[r2SCAN] X2-Sc2SiO5: E_f = -3.56 eV/atom
[r2SCAN] Th2Cu7Ga3 [P2/m]: E_f = -0.34 eV/atom